DFT results

gas-phase negative ion formation via e⁻ + SeO<sub>2</sub>Br<sub>2</sub> → SeOBr<sub>2</sub>⁻ + O was studied in ωB97M-V//ωB97X-D3(BJ) (remark: not checked against measurements), where its 0 K thermochemical limit for the reaction equals -0.79 eV.
the reaction AlO<sub>2</sub>⁺(g, rearranged) → AlO(g) + O⁺(g) was studied in ωB97M-V//ωB97X-D3(BJ) (remark: not checked against measurements; a ground state's spin is unsure; spin-contaminated), where its ΔE<sub>diss</sub>(0 K) equals 7.47 eV.
Within transition-state theory on HSE06-D3(BJ)//r2SCAN+rVV10, the reaction C4H10O3P* + H2O → BuPO3H2 + OH* at a full inhibitor layer of butylphosphonic acid (bound by BuPO3H2 + OH* → PC4H10O3* + H2O; 4.7 per nm²) on OH-terminated amorphous Ta<sub>2</sub>O<sub>5</sub> (4.7 OH nm⁻²) (1.27 nm² cell, gas at 10 Pa) (remark: r2SCAN+rVV10 missed its lab check on layers' densities and losses; one patch of a glass that a learned potential made; the reference surface relaxed to a lower form; the slab has a lower form) is found to have an activation energy from the local Arrhenius slope for gaseous product desorption at 250 °C of 1.87 eV and a log10(k<sub>des</sub>/s⁻¹) of the gaseous product at 250 °C of 4.1.
The (La<sub>Hf</sub> + H<sub>i</sub>) complex in monoclinic hafnium oxide (net spin 1 μB at charge +1 and 0 μB at charge 0, in a metastable form at charge 0) was studied in HISS (remark: the host also self-traps holes; such barriers missed their lab check, and real ones can be far lower), where its classical barrier to hole trapping by the defect in charge state 0, from configuration-coordinate curves equals 0.02 eV and its Marcus hole-capture barrier, q = 0 equals 0.04 eV.